First-principles data

[r2SCAN+rVV10] Li2SiN2 (space group I-42d): magnetic moment per atom = 0.00 μ_B/atom
[r²SCAN] orthorhombic tungsten trioxide (space group Ima2, No. 46): magnetic moment per atom = 0.00 μ_B/atom
[r²SCAN] ZrCu3Si2 (space group P4/nmm): magnetic moment per atom = 0.00 μ_B/atom
[r²SCAN] monoclinic BaAc₂PtO₅ (space group C2/m, No. 12): magnetic moment per atom = 0.00 μ_B/atom
[r²SCAN] Si3AsP2Cl3 (space group P31m): magnetic moment per atom = 0.00 μ_B/atom
[PBEsol] NaZr2N3 (space group Immm): magnetic moment per atom = 0.00 μ_B/atom
[r2SCAN+rVV10] Rh2IrPt4Cu2 (space group I4/mmm): magnetic moment per atom = 0.00 μ_B/atom
[r²SCAN] Zr6OsPb2 (space group Cmcm): magnetic moment per atom = 0.00 μ_B/atom
[r²SCAN] trigonal Cs₂Rb₂HgO₂ (space group P3m1, No. 156): magnetic moment per atom = 0.00 μ_B/atom
[r²SCAN] orthorhombic VCuP (space group Pnma, No. 62): magnetic moment per atom = 0.00 μ_B/atom
[rev-vdW-DF2] monoclinic SnICl (space group P2₁/c, No. 14): magnetic moment per atom = 0.00 μ_B/atom
[r2SCAN+rVV10] IrAsS (space group Pmn21): magnetic moment per atom = 0.00 μ_B/atom
[r²SCAN] orthorhombic Bi₂TiO₅ (space group Cmc2₁, No. 36): magnetic moment per atom = 0.00 μ_B/atom
[r²SCAN] Ti2B2O (space group P-6m2): magnetic moment per atom = 0.00 μ_B/atom
[r²SCAN] ScRhH (space group P4/mmm): magnetic moment per atom = 0.00 μ_B/atom
[r²SCAN] triclinic La₂Cd₃Sn₃O₁₂ (space group P1, No. 1): magnetic moment per atom = 0.00 μ_B/atom
[r²SCAN] delta-Pd₂Al₃: magnetic moment per atom = 0.00 μ_B/atom
[HSE06] CuBe2GaS4 (space group I-4): magnetic moment per atom = 0.00 μ_B/atom
[r2SCAN+D4] WMo2Se2S4 (space group P3m1): magnetic moment per atom = 0.00 μ_B/atom
[r²SCAN] tetragonal CsCd₂Sb₂ (space group I4/mmm, No. 139): magnetic moment per atom = 0.00 μ_B/atom
[r²SCAN] monoclinic TlCuBe₂Te₄ (space group Pc, No. 7): magnetic moment per atom = 0.00 μ_B/atom
[r²SCAN] orthorhombic MoPN (space group Cmc2₁, No. 36): magnetic moment per atom = 0.00 μ_B/atom
[r2SCAN+rVV10] NaHgAs (space group P63/mmc): magnetic moment per atom = 0.00 μ_B/atom
[r²SCAN] tetragonal Mg₂Rh₅BeB₂ (space group P4/mbm, No. 127): magnetic moment per atom = 0.00 μ_B/atom
[r²SCAN] FeB-type lanthanum monosilicide: magnetic moment per atom = 0.00 μ_B/atom
[r²SCAN] rhombohedral rubidium tantalate (space group R3̄, No. 148): magnetic moment per atom = 0.00 μ_B/atom
[LDA] 1T-titanium ditelluride (space group P3̄m1, No. 164): magnetic moment per atom = 0.00 μ_B/atom
[r2SCAN+rVV10] cubic LiBaCl₃ (space group Pm3̄m, No. 221): magnetic moment per atom = 0.00 μ_B/atom
[r2SCAN+rVV10] cubic KCaH₃ (space group Pm3̄m, No. 221): magnetic moment per atom = 0.00 μ_B/atom
[PBEsol] CaAgCd (space group Pnma): magnetic moment per atom = 0.00 μ_B/atom
[PBE] hexagonal LaCeSi₄ (space group P6/mmm, No. 191): magnetic moment per atom = 0.00 μ_B/atom
[r2SCAN+rVV10] tetragonal Ba₃Zr₂Te₂S₅ (space group I4/mmm, No. 139): magnetic moment per atom = 0.00 μ_B/atom